Simulation summary

When the gas-phase dissociation Y(OH)(OEt)2⁻ → Y(OH)(OEt) + OEt⁻ is calculated with ωB97M-V//ωB97X-D3(BJ) (remark: not checked against measurements), the ΔE_diss(0 K) is 3.51 eV.